1. AgGeInTe4 (I-4, No. 82): r²SCAN+rVV10 (remark: without LO-TO splitting) highest-frequency Γ mode without LO–TO splitting 229 1/cm
2. AsIn3Se2Te (Cm, No. 8), electrons: r²SCAN with spin–orbit coupling (remark: The undoped crystal's own electrons and holes change the coefficient by 10 μV/K or more up to 10¹⁸ per cm³ at 900 K, and the second set's often at heavier doping and lower temperature too. Those values hang on the gap, and on giving electrons and holes the same relaxation time. r2SCAN usually makes a gap too narrow. HSE06 gives these bands a gap of 1.10 eV) absolute Seebeck coefficient S(T = 900 K) at doping level N = 1e+18 cm⁻³ -338 μV/K, absolute Seebeck coefficient S(T = 900 K) at doping level N = 1e+19 cm⁻³ -196 μV/K, absolute Seebeck coefficient S(T = 900 K) at doping level N = 1e+20 cm⁻³ -100 μV/K
3. ordered Cd0.5Zn0.5S (I-42d, No. 122): r2SCAN meta-GGA (remark: signs depend on the cell's orientation) piezoelectric modulus d14 6.6 pC/N, piezoelectric modulus d36 7.0 pC/N
4. BiGaSe3 (Ama2, No. 40), electrons: r²SCAN with spin–orbit coupling absolute Seebeck coefficient S(T = 600 K) at doping level N = 1e+18 cm⁻³ -539 μV/K, absolute Seebeck coefficient S(T = 600 K) at doping level N = 1e+19 cm⁻³ -346 μV/K, absolute Seebeck coefficient S(T = 600 K) at doping level N = 1e+20 cm⁻³ -188 μV/K, absolute Seebeck coefficient S(T = 600 K) at doping level N = 1e+21 cm⁻³ -74 μV/K